Simulation summary

| Formula | Symmetry | System | Functional | Remark | Result |
|---|---|---|---|---|---|
| Rh₅Nb | - | (100)-oriented film, roughly 8 Å in thickness, outermost Nb sites occupied by Hf | r²SCAN | - | workfunction 4.6 eV |
| MnIr3Al2 | P-3m1 | (10-10) surface, 3.7 Å film | GGA-PBEsol | - | average nearest-neighbor distance ⟨dNN⟩ 2.458 Å; slab thickness d between the centres of the outermost atoms 2.573 Å; shortest interatomic distance 2.399 Å |
| (010) Al₃In₂P₃As₂ surface | Cm | 6.1 Å thick film | HSE | - | IP 5.8 eV |
| Sn2Ge5Se3Te4 | P1 | neutral Te-on-Sn antisite (next to 1 Se and 5 Te), 28-atom cell, from the pure elements | r²SCAN | doubtful | E_form 0.9 eV |